DFT results

transition-state theory on optB88-vdW//r2SCAN+rVV10 run on bare Ru(0001), reaction Hf(MeCp)2Me(OMe) → C14H19HfO* + H* (by C-H scission; Hf(MeCp)2Me(OMe) = methoxo(methyl)bis(methylcyclopentadienyl)hafnium), 1.01 nm² cell, gas at 10 Pa (remark: r2SCAN+rVV10 missed its lab check on sticking probabilities; crowded by its periodic images; other bonds change too) finished: log10 of the reverse rate constant in s⁻¹ (250 °C) = 4.9, log10 of the reaction probability per collision (250 °C) = 0.0
transition-state theory on r2SCAN+rVV10 run on bare W(110), reaction HfCl4 → HfCl3* + Cl* at a full inhibitor layer of (3-aminopropyl)triethoxysilane (bound by APTES → SiC7H18NO2* + C2H5O*; 1.3 per nm²), less one molecule per cell,, 1.48 nm² cell, gas at 10 Pa (remark: not checked against measurements; with estimated vibrations) finished: Arrhenius activation energy of the reaction from the adsorbed state (250 °C) = 0.21 eV, log10 of the prefactor of the reaction from the adsorbed state in s⁻¹ (250 °C) = 13.1, log10 of the rate constant of the reaction from the adsorbed state in s⁻¹ (250 °C) = 11.1, log10 of the reverse rate constant in s⁻¹ (250 °C) = 11.7, log10 of the forward rate per site in s⁻¹, ignoring the reverse reaction (250 °C) = 4.1
transition-state theory on ωB97M-V//r2SCAN+rVV10 run on methylated amorphous SiO2 with 2.8 × 10¹⁴ Si-CH3/cm² and 1.4 × 10¹⁴ OH/cm² (SiOCH model), reaction O-H* + AlH3(NMe3) → O-AlH2(NMe3)* + H2 (AlH3(NMe3) = trihydrido(trimethylamine)aluminium) at a full inhibitor layer of (dimethylamino)trimethylsilane (bound by SiMe3(NMe2) + H* → SiC3H9* + C2H7N; 0.7 per nm²), 1.45 nm² cell, gas at 10 Pa (remark: not checked against measurements; one patch of a glass that a learned potential made; the slab may have a lower form; with estimated vibrations) finished: log10 of the rate constant of the reaction from the adsorbed state in s⁻¹ (250 °C) = -2.4
transition-state theory on r2SCAN+rVV10 run on TiN(100) (clean surface), reaction RuCpEt(CO)2 → Ru(C5H5)Et(CO)* + CO* (RuCpEt(CO)2 = dicarbonyl(cyclopentadienyl)(ethyl)ruthenium) at a full inhibitor layer of bis(dimethylamino)dimethylsilane (bound by SiMe2(NMe2)2 → SiC4H12N* + C2H6N*; 1.1 per nm²), less one molecule per cell,, 1.78 nm² cell, gas at 10 Pa (remark: not checked against measurements; an unconfirmed saddle; other bonds change too; with estimated vibrations) finished: log10 of the prefactor of the reaction from the adsorbed state in s⁻¹ (250 °C) = 13.1, log10 of the rate constant of the reaction from the adsorbed state in s⁻¹ (250 °C) = 8.5
transition-state theory on r2SCAN+rVV10 run on bare Mo(110) surface, reaction Al(iBu)3 → C12H26Al* + H* (by C-H scission; Al(iBu)3 = triisobutylaluminium) at a full inhibitor layer of butanethiol (bound by BuSH → C4H9S* + ½ H2; 5.9 per nm²), less one molecule per cell,, 1.54 nm² cell, gas at 10 Pa (remark: not checked against measurements; an unconfirmed saddle; assumes that the H is carried off; with estimated vibrations) finished: log10 of the net rate per site in s⁻¹, ignoring competing reactions (150 °C) = -10.7, log10 of the net rate per site in s⁻¹, ignoring competing reactions (250 °C) = -9.4, log10 of the net rate per site in s⁻¹, ignoring competing reactions (350 °C) = -8.4
optB88-vdW//r2SCAN+rVV10 run on bare Cu(111) surface, dicarbonyl(cyclopentadienyl)cobalt adsorbed on a full inhibitor layer of butanethiol (bound by BuSH → C4H9S* + ½ H2; 6.1 per nm²), 1.48 nm² cell (remark: not checked against measurements) finished: molecular adsorption energy (negative if bound) = -0.53 eV
r2SCAN+rVV10 run on disordered RuO2 on Ru(0001) with an OH density of 3.8 nm⁻² (ruthenium native-oxide model), reaction C3H9OSi* + H* → C3H10OSi at a full inhibitor layer of (dimethylamino)trimethylsilane (bound by SiMe3(NMe2) + H* → SiC3H9* + C2H7N; 2.5 per nm²), 1.57 nm² cell (remark: this method missed its lab check on layers' densities and losses; one patch of a glass that a learned potential made) finished: reaction energy (to the separated products) = 2.06 eV
transition-state theory on rev-vdW-DF2//r2SCAN+rVV10 run on distorted cubic TaN(100), bare, reaction HfCp(OMe)3 → Hf(C5H5)(OMe)2* + OMe* (HfCp(OMe)3 = (cyclopentadienyl)trimethoxohafnium), 1.54 nm² cell, gas at 10 Pa (remark: this method missed its lab check on sticking probabilities; a structure isn't fully relaxed; its electronic state is in doubt; the ideal slab's distortion is peculiar to this cell; with estimated vibrations) finished: log10 of the rate constant of the reaction from the adsorbed state in s⁻¹ (250 °C) = -3.8